According to GGA-PBEsol, MnFeNi2 (Imm2) (-1% biaxial strain in the (100) plane) has a cell volume per atom of 10.5 Å^3/atom.
At the PET-OMAD-S (machine-learned potential) level, LuZn₃PAs₂ (P6̄m2) ([0001] axis strained uniaxially by +1%) shows a cell volume per atom of 24.7 Å^3/atom.